Computed values

Crystal	Symmetry	Case	Theory	Remark	Result
cubic yttrium oxide	No. 206	As-for-O substitution	hybrid DFT (HSE06)	-	distance from the As atom to its nearest neighbour, O (charge +5) 1.76 Å; displacement of the As atom from the lattice site (charge +5) 2.23 Å; distance from the As atom to its nearest neighbour, O (charge +3) 1.83 Å; displacement of the As atom from the lattice site (charge +3) 2.20 Å; distance from the As atom to its nearest neighbour, O (charge +1) 1.90 Å; displacement of the As atom from the lattice site (charge +1) 1.39 Å
amorphous indium zinc oxide with an atomic In:Zn ratio of 1:5	-	Zn atom (neighbours O at 1.91, 1.92 and 1.94 Å; nearest metal Zn at 2.99 Å; 2.37 Å from the defect) at an O vacancy (charge +2; the missing O was bonded to 4 Zn; nearest metals Zn at 2.0 Å, Zn at 2.4 Å, Zn at 2.4 Å, Zn at 2.5 Å and Zn at 3.2 Å)	r²SCAN ΔSCF	not checked against measurements; a learned potential made the glass; includes a lasting rearrangement of the glass; without the cell's charged background, about 0.2 eV higher per unit of positive charge	core-level Zn 2p binding-energy shift (relative to its element's mean in the defect-free film) 0.84 eV
clean a-Al₂O₃	-	reaction AlCl3(NH3)2* + 3 H* (on O) → Al vacancy holding 3 H + AlCl3(NH3)2(g) at a top Al atom (originally bonded to 3 O), 1.11 nm² cell	r²SCAN+rVV10	not checked against measurements; one patch of a glass that a learned potential made	desorption energy of the etch product 2.49 eV
amorphous In-Ga-Zn oxide (In:Ga:Zn = 10:1:1)	-	O atom (bonded to 4 In at 2.12 to 2.40 Å), defect-free, quenched sample 4	r²SCAN with semicore states	such values missed their lab check; a learned potential made the glass	quadrupole coupling C_Q of ¹⁷O 2.40 MHz
gaseous HfCp2Cl2	-	10 Pa in 100 Pa of N2	unimolecular rate theory on ωB97M(2)//PBE0-D3(BJ)	the same calculation in ωB97M-V missed its lab check on main-group rates	log10 of an upper bound on the total one-step unimolecular decomposition rate in s⁻¹ (100 °C) -35.3; log10 of an upper bound on the total one-step unimolecular decomposition rate in s⁻¹ (200 °C) -23.4; log10 of an upper bound on the total one-step unimolecular decomposition rate in s⁻¹ (300 °C) -15.8; log10 of an upper bound on the total one-step unimolecular decomposition rate in s⁻¹ (400 °C) -10.4; temperature at which an upper bound on the total one-step unimolecular decomposition rate reaches 0.01 s⁻¹ 655 °C
amorphous SiO2 with 4.1 OH per nm²	-	reaction OH* + AcOH → OAc* + H2O (AcOH = acetic acid), 1.45 nm² cell	r²SCAN+rVV10	one patch of a glass that a learned potential made; the slab has a lower form	length of the new Si-O bond in the product 1.66 Å
regular Si-Si bond with added F near the interface of Si4O5N2 on Si(001)	-	1.0 Å into the Si from interface 1	hybrid DFT (HSE06)	one site in one model; shallow levels aren't counted; the defect moves or rebonds away from this site	stable charge with the Fermi level at the VBM of Si 1 e; stable charge with the Fermi level at the CBM of Si -1 e
an isolated pair of neutral Br and Ir atoms	-	lowest electronic state found, head-on collision, by centre-of-mass energy	scalar-relativistic PBE0	not checked against measurements; lacks spin-orbit coupling, which matters here	distance of closest approach (at 1 eV) 1.798 Å; distance of closest approach (at 3 eV) 1.730 Å; distance of closest approach (at 10 eV) 1.592 Å; distance of closest approach (at 30 eV) 1.404 Å; distance of closest approach (at 100 eV) 1.160 Å
Ru (ruthenium)	No. 194	S substituting for Ru at the (101̄1) coherent twin boundary	DFT (r2SCAN)	-	Bader charge of S (on the tighter site in the fault plane) -0.61 e; distance from S to its nearest atom (on the tighter site in the fault plane) 2.384 Å; Bader charge of S (far from the fault) -0.56 e; distance from S to its nearest atom (far from the fault) 2.334 Å; relaxation volume (far from the fault) 1.5 Å³
H interstitial in amorphous Ga-Zn-O (Ga:Zn = 5:1)	-	charge -1, as a hydroxyl whose O is bonded to Ga at 1.88 Å, Ga at 2.00 Å, with the next O 2.02 Å from H	DFT (r2SCAN)	a learned potential made the glass; this method's wavenumbers just missed their lab check	harmonic O-H stretch wavenumber 3548 cm-1; O-H bond length 0.975 Å; Bader charge of H 0.61 e
clean, distorted cubic TaN(100) surface	-	Si atom (bonded to N of the surface) of reacted SiCl4 (split into Si (on N) and 4 × Cl (on Ta)), coverage 0.65 per nm²	r²SCAN+rVV10	the thin slab distorts; the surface is metastable, as it has a lower form; other products may be lower	bond length Si-N (to the surface) 1.85 Å; height above the adsorbate-free surface's top heavy atom 2.2 Å
Al(C₂H₅)F₂ on the mixed aluminum/rhodium-terminated RhAl (110) surface	-	-	optB88-vdW//rev-vdW-DF2	the same calculation in rev-vdW-DF2 missed its lab check on binding energies	harmonic free energy of adsorption at 10 Pa (200 °C) -0.63 eV; harmonic free energy of adsorption at 10 Pa (300 °C) -0.35 eV; harmonic free energy of adsorption at 10 Pa (400 °C) -0.07 eV